Simulation summary

We ran PBE0-D3(BJ) on r2SCAN+rVV10 geometries on one Kr atom in porous organosilicate glass (SiCOH) with a CH3:Si ratio of 2:3 (Si₂₇C₁₈O₄₅H₅₄ model) (at the migration bottleneck of one glass model, centred 2.69 Å from the nearest atom before gas insertion, tightest contact 2.78 Å from guest Kr to host H) (remark: not checked against measurements; the glass is a bond-switching model) and found that its permeation barrier (highest point on the lowest-barrier path through the glass, relative to the free gas) is -0.13 eV and its activation energy for diffusion, from the most stable site to the top of the easiest path through the glass is 0.12 eV.

When C₆H₆ on the (111) surface of rhodium is calculated with RPBE//rev-vdW-DF2 (remark: the same calculation in rev-vdW-DF2 missed its lab check on binding energies; some starts fell apart, so it may be short-lived), the harmonic Gibbs free energy of adsorption at 10 Pa and 200 °C is 0.68 eV, the harmonic Gibbs free energy of adsorption at 10 Pa and 300 °C is 0.95 eV and the harmonic Gibbs free energy of adsorption at 10 Pa and 400 °C is 1.21 eV.

We ran r2SCAN+rVV10 on Y:HfO₂, monoclinic P21/c, with Y on 6.25% of cation sites, compensating V_O on 1.56% and uncompensated V_O on 3.12% of O sites (fully relaxed, single Hf₃₀Y₂O₆₁ SQS) (remark: not checked against measurements) and found that its bulk modulus K (VRH) is 171 GPa and its Hill shear modulus, GH is 95 GPa.

When calcium- and hafnium-codoped wurtzite AlN, with 4.17% and 4.17% of cation sites occupied, respectively (fully relaxed, single Al₄₄Ca₂Hf₂N₄₈ SQS) is calculated with r2SCAN+rVV10, the ECN of N is 3.9 and the mean bond length at N sites is 1.903 Å.

When gaseous NbCl4Br is calculated with PBE0-D3(BJ), the closest Nb-Cl separation between the central atom and its ligands is 2.263 Å, the maximum centre–ligand Nb–Cl bond distance is 2.312 Å, the Nb-L bond length (L bound through Br) is 2.413 Å, the intrinsic atomic orbital charge on the central Nb is 1.24 e and the Q_Bader of the central Nb is 2.38 e.

When O vacancy with added H near the amorphous Al₂O₃/amorphous InGaZn₄O₇ interface (in the amorphous Al₂O₃, 0.1 Å away from interface 1) is calculated with DFT (r2SCAN) (remark: one site in one model; a nearby site is lower; a lower state of another sort isn't counted; a lower structure may be missing; the passivant doesn't stay bonded at the defect; includes a wider rearrangement of the stack; not checked against measurements), the dissociation energy for release of a free H atom, EF = E_VBM of a-InGaZn₄O₇ is 3.51 eV and the binding energy of H relative to a free H atom (positive if bound), Fermi level at midgap of amorphous InGaZn₄O₇ is 2.85 eV.

We ran DFT-PBEsol on the hcp Ru(0001) / 7.2 F atoms per nm² / CsCl-type RuAl(110) junction (bottom layer first, 15 lower to 8 upper surface cells, strain at most 2%, close-packed rows parallel) (remark: the same calculation in r2SCAN missed its lab check; an idealized interface; the parted faces rebuild; a lower structure may exist) and found that its separation energy per unit area at the weakest plane is 2.74 J m⁻².

We ran transition-state theory on RPBE//r2SCAN+rVV10 on the reaction O-TiCl3* + H2O → O-TiCl2(OH)* + HCl (co-reactant's ligand exchange; following O-H* + TiCl4 → O-TiCl3* + HCl; the grafted Ti is bonded to one O and one OH of the surface) on OH-terminated anatase TiO₂(001) with 4.7 terminal OH groups per nm² (A = 1.28 nm² per surface cell) (remark: r2SCAN+rVV10 missed its lab check on barriers; a higher saddle may lie on the way; the barrier may be largely the molecule's release from another site) and found that its log rate (base 10, s⁻¹ per free site) with the gas at 1 Torr as the initial state, at 100 °C is -0.9, its log rate (base 10, s⁻¹ per free site) with the gas at 1 Torr as the initial state, at 200 °C is -0.3, its log rate (base 10, s⁻¹ per free site) with the gas at 1 Torr as the initial state, at 300 °C is 0.1, its log rate (base 10, s⁻¹ per free site) with the gas at 1 Torr as the initial state, at 400 °C is 0.4, its base-10 logarithm of the rate constant (s⁻¹) at 100 °C, with the adsorbed state as the initial state is 6.6 and its base-10 logarithm of the rate constant (s⁻¹) at 200 °C, with the adsorbed state as the initial state is 7.8.

We ran RPBE-D3//r2SCAN+rVV10 on ZrCp(NMe2)3 adsorbed on fluorinated monoclinic HfO2(001), with 7.6 bridging F per nm² (molecularly adsorbed at 0.95 per nm²) (remark: not checked against measurements; one of several forms of this termination; the surface is metastable, as it has a lower form) and found that its ΔE_ads (negative means binding) is -1.63 eV.

When the reaction RuO4 → RuO4* (in which the surface's Si-N bond parts) at a full inhibitor layer of acetylacetone (enol) (bound by Hacac + NH2* → C5H7O2* + NH3; 3.4 per nm²) on amorphous Si3N4 with 4.3 NH2 and 4.3 NH per nm² (1.16 nm² cell) is calculated with r2SCAN+rVV10 (remark: not checked against measurements; from a constrained structure, not a true saddle; its edge-sharing tetrahedra may be unusually reactive; one patch of a glass that a learned potential made; the slab has a lower form), the ETS relative to the separated reactants is 2.25 eV, the barrier height measured from the adsorbed state is 2.74 eV and the ΔETS, inhibited minus uninhibited surface, each at its best site is 1.85 eV.

When Ba1 Mo3 Se3 [P6₃/m] (r2SCAN lattice parameters and atomic positions) is calculated with LAK + Boltzmann transport with a constant relaxation time (remark: the same calculation in r2SCAN missed its lab check on Hall coefficients for a constant mean free path; the mean Hall coefficient's sign depends on the scattering that is assumed; may not be converged; so anisotropic that a polycrystal's value can lie far from the mean; numerically unsure, as it hardly conducts in one direction), the 295 K ordinary Hall coeff. (low field, B along a, − for electrons, + for holes) is -5.54 ×10⁻¹⁰ m³/C, the ordinary weak-field Hall coefficient at 295 K with the field along the c axis (negative for electron-like carriers) is 103 ×10⁻¹⁰ m³/C and the directional mean of the ordinary Hall coefficient for ωcτ ≪ 1 at 295 K (RH < 0 for electrons) is 30.6 ×10⁻¹⁰ m³/C.

When the gas-phase dissociative electron attachment e⁻ + MeSO3H → SO2(OH)⁻ + CH3 (parent molecule: methanesulfonic acid) is calculated with ωB97M-V//ωB97X-D3(BJ) (remark: not checked against measurements), the thermochemical threshold at 0 K is 0.03 eV.

When hydrogen transfer from adsorbed CH₂OH to the Si-terminated (101̄1) surface of hexagonal MoSi₂ to form adsorbed HCHO is calculated with r2SCAN+rVV10//rev-vdW-DF2 (remark: not checked against measurements; the surface itself rearranges), the ΔrE for separately adsorbed species is -0.88 eV.

When the V(O)–C(O) center in monoclinic Ga₂O₃ (charge 0, on the Ga site with 4 O at 1.84 to 1.87 Å, the O site with 3 Ga at 1.84 to 1.94 Å and the O site with 4 Ga at 1.87 to 2.07 Å) is calculated with DFT (r2SCAN) (remark: such values missed their lab check), the initial-state O 1s BE shift vs. the perfect crystal (avg. of 2 atoms, 2.3 Å from defect center) is 0.26 eV, the initial-state O 1s BE shift vs. pristine bulk (one atom, 2.8 Å from defect center) is -0.25 eV, the initial-state O 1s BE shift vs. pristine bulk (one atom, 2.9 Å from defect center) is 0.18 eV, the initial-state ΔEB(O 1s), defective minus perfect crystal, for a single atom 3.6 Å from the defect centre (lower signed value of 2 site types there) is -0.78 eV, the O 1s BE shift vs. defect-free bulk in the initial-state approximation (single atom 3.6 Å from the defect centre, higher-valued of 2 environments at this distance) is -0.71 eV and the initial-state O 1s BE shift vs. pristine bulk (one atom, 4.2 Å from defect center) is 0.22 eV.

We ran ωB97M-V//ωB97X-D3(BJ) on electron-attachment-induced OAc loss from gas-phase Ga(OAc)₂ giving Ga(OAc)⁻ (remark: not checked against measurements) and found that its thermochemical threshold at 0 K is 2.35 eV.

We ran hybrid DFT (HSE06) on a Si atom (bonded to 4 Si at 2.35 to 2.36 Å; 8.1 Å into the Si from the interface) in a stack of fully strained GaP epilayer on (001)-oriented silicon (remark: one small model of the interface) and found that its ground-state IAO charge of Si is 0.00 e.

We ran rev-vdW-DF2 on the decomposition of surface-bound (CH₃)₃CNH₂ to surface-bound CH₃C(CH₂)(CH₃)NH₂ and hydrogen adatom on W(110) (remark: this method missed its lab check) and found that its ETS − EIS, with the adsorbed reactant as initial state is 0.59 eV and its apparent activation barrier, referenced to the gas-phase reactant is -0.83 eV.

When the reaction MoO2Br* → MoOBr* + O* on Mo(111) is calculated with r2SCAN+rVV10//rev-vdW-DF2 (remark: this method puts whole depositions too far uphill), the ΔrE for separately adsorbed species is 0.39 eV.

We ran LAK on r2SCAN geometries on an In atom (bonded to 5 O; 3.40 Å from the defect) at interstitial H (charge -1; as H on metal; nearest metals In at 1.8 Å, Ga at 1.9 Å, Zn at 3.3 Å, In at 3.4 Å and In at 3.4 Å) in amorphous In-Ga-Zn oxide (In:Ga:Zn = 2:2:1) (remark: such values missed their lab check, which had only other elements; a learned potential made the glass; usually not the lowest form at this charge; includes a lasting rearrangement of the glass) and found that its indium-115 quadrupolar coupling C_Q is -93 MHz.

We ran DFT (LDA) on Al-substituted Pbca ZrO₂ (antipolar orthorhombic), Al/(all cations) = 6.25%, compensating O vacancy site fraction = 1.56% (in-plane lattice fixed to the polar phase's (001) plane at +1% biaxial strain, most stable orientation of this phase, one Zr₃₀Al₂O₆₃ special quasirandom structure) (remark: not checked against measurements) and found that its energy referenced to the polar Pca21 film is 2.8 meV per formula unit.

We ran hybrid DFT (HSE06) on the point defect As(O) in wurtzite BeO [P6₃mc] (remark: not checked against measurements) and found that its zero-phonon energy for electron capture at a centre of charge 0 is 4.93 eV, its relaxation energy E_rel (electron capture, initial charge 0) is 1.17 eV, its average phonon energy for electron capture in charge state 0 is 109 meV, its HR factor S, lower limit (e⁻ capture, charge state 0) is 10.7, its classical electron capture barrier ΔEb (initial charge 0) is 3.01 eV and its photoluminescence peak energy for radiative recombination of a conduction-band electron with the defect in charge state 0 is 3.76 eV.

We ran rev-vdW-DF2 on an adlayer of atomic Si on Si-terminated PtSi(011) (axes b < a < c) (in-plane cell area 1.58 nm²) (remark: not checked against measurements) and found that its average formation energy per adsorbate at a coverage of 0.6 nm⁻², relative to gas-phase SiH₄ and H₂ is 0.04 eV, its average formation energy per adsorbate at a coverage of 10.1 nm⁻², relative to gas-phase SiH₄ and H₂ is -0.18 eV, its average formation energy per adsorbate at a coverage of 12.7 nm⁻², relative to gas-phase SiH₄ and H₂ is -0.13 eV and its average formation energy per adsorbate at a coverage of 15.8 nm⁻², relative to gas-phase SiH₄ and H₂ is -0.10 eV.

We ran LAK ΔSCF on r2SCAN geometries on an O atom (neighbours In at 2.13 Å (which has 6 O), In at 2.15 Å (6 O), In at 2.16 Å (6 O), Zn at 2.28 Å (3 O); 3.62 Å from the defect) at an O vacancy (charge 0; the missing O was bonded to 1 In and 3 Zn; nearest metals Zn at 1.7 Å, Zn at 1.9 Å, In at 2.2 Å, Zn at 2.4 Å and Zn at 3.1 Å) in non-crystalline In-Zn oxide of metal composition In:Zn = 1:3 (remark: not checked against measurements; a learned potential made the glass; it may ionize in a larger cell) and found that its XPS chemical shift ΔEb of the O 1s level relative to its mean in the defect-free film is -0.37 eV.

When the reaction Mo(NMe2)4 → C8H23MoN4* + H* (by C-H scission; Mo(NMe2)4 = tetrakis(dimethylamido)molybdenum) on clean cobalt (0001) surface (A = 0.84 nm² per cell) is calculated with r2SCAN+rVV10 (remark: crowded by its periodic images), the C–H separation at the saddle point for the bond that breaks is 1.44 Å and the lower bound on the imaginary frequency of the transition state is 714 cm^-1.